the reaction SiFCH3* → SiCH3* + F* on Ni/Si-terminated NiSi(010) (axes b < a < c) | RPBE//rev-vdW-DF2 (remark: not checked against measurements) | reaction energy (each species adsorbed separately) -0.37 eV